First-principles data

* CaMg4Pd2 (P42/mnm), Cd substituting for Mg, 1 in 16: SG4 (remark: doubtful: it includes the strain energy of another functional's geometry) substitution energy -0.09 eV
* SSeTe6Zn8 (No. 25), neutral Te vacancy (V_{Te}) (site 2 of 3), 32-atom cell, μi = μi(pure element): DFT (PBEsol) formation energy E_f 2.91 eV
* CaLa2Si2 (No. 127), Ga dopant on a Si site (Ga_{Si}), 1 out of 12: r2SCAN meta-GGA a-axis length 7.838 Å, unit-cell edge length c 4.535 Å, mean separation between the doped site and its nearest neighbour (NN) 2.510 Å, change in cell volume per atom 0.548 %
* Ga3Al2PSb4 (R3m): SevenNet-l3i5 (machine-learned potential) (remark: without LO-TO splitting) highest optical phonon frequency at Γ 320 cm^-1
* C3MoSiTi (No. 156): DFT-LDA density of states N(E) averaged over approximately EF ± 0.4 eV 0.256 states/eV per atom
* Nb5Se4 (No. 87), (110) face, thickness t = 7.0 Å: r2SCAN meta-GGA surface energy per unit area 0.73 J m-2
* Mo5Sc (No. 12), (100) face, thickness t = 9.6 Å: DFT (PBEsol) work function 4.07 eV
* GaIn3P3Sb (No. 38): PET-OMat-S (machine-learned potential) cell volume per atom 27.3 Å3/atom
* AuV (No. 11), (010) face, thickness t = 4.1 Å: r2SCAN+SOC work function 4.41 eV
* AgBr3ClRb2 (No. 38), neutral Cl vacancy (V_{Cl}), simulation box of 28 atoms: r2SCAN meta-GGA density of states N(E) averaged over approximately EF ± 0.4 eV 0.323 states/eV per atom
* wurtzite zinc selenide (No. 186), Sn dopant on a Se site (Sn_{Se}), 1 out of 18: HSE06 hybrid DFT (remark: doubtful: the run may have ended in a false, metastable or unconverged electronic or spin state) theoretical largest gap near EF 0.781 eV, theoretical HOMO-LUMO gap 0.000 eV, total spin moment per cell 0.500 μ_B, maximum local spin moment 0.145 μ_B [experiment: undoped ZnSe (wurtzite, P63mc): band gap 2.8 eV (0 K, direct)]
* L12 Rh3Sc, (311) face, thickness t = 3.5 Å: DFT (PBEsol) density of states N(E) averaged over approximately EF ± 0.2 eV 1.754 states/eV per atom